Calculated properties

In2Se5S [P1]
functional: HSE06+D3(BJ)
calculated band gap: 1.4 eV

TaRuCo [P63/mmc, hexagonal], +1.5% uniaxial strain along [0001]
functional: r²SCAN
volume: 14 Å³ per atom